Formula  Symmetry  Method  Result
Li2Pd4HgGe  R-3m  r²SCAN  nearest-neighbour bond length d(Pd–Ge) 2.46 Å; nearest-neighbour bond length d(Li–Pd) 2.57 Å; nearest-neighbour bond length d(Pd–Hg) 2.75 Å
La₃YSb₄  #65  HSE06  calculated band gap 0.00 eV
Nd₂Zn₃Ge₆  #63  r²SCAN  Nd 5d PDOS per atom integrated over occupied states 2.4; centre of gravity of the occupied Nd 5d states with respect to the Fermi energy -3.09 eV; Zn 3d PDOS per atom integrated over occupied states 9.9; centre of gravity of the occupied Zn 3d states with respect to the Fermi energy -8.02 eV; Ge 4s PDOS per atom integrated over occupied states 1.4; centre of gravity of the occupied Ge 4s states with respect to the Fermi energy -8.91 eV
aluminium selenide (Al₂Se₃)  #14  r²SCAN+rVV10  nearest-neighbour bond length d(Al–Se) 2.32 Å